We ran ωB97M-V//ωB97X-D3(BJ) on gaseous P2H4 (name: diphosphane) and found that its P 3p contribution to the orbital from which the electron is removed in vertical ionisation is 85 %, its P 3s contribution to the orbital from which the electron is removed in vertical ionisation is 11 % and its √⟨r²⟩ of the orbital emptied upon vertical ionization is 1.9 Å.

When gaseous HfF4(PMe3) (name: tetrafluoro(trimethylphosphine)hafnium) is calculated with ωB97M-V//ωB97X-D3(BJ), the P 3p contribution to the orbital from which the electron is removed in vertical ionisation is 52 %, the C 2p contribution to the orbital from which the electron is removed in vertical ionisation is 10 %, the F 2p contribution to the orbital from which the electron is removed in vertical ionisation is 10 %, the H 1s contribution to the orbital from which the electron is removed in vertical ionisation is 10 %, the P 3s contribution to the orbital from which the electron is removed in vertical ionisation is 7 % and the Hf 5d contribution to the orbital from which the electron is removed in vertical ionisation is 4 %.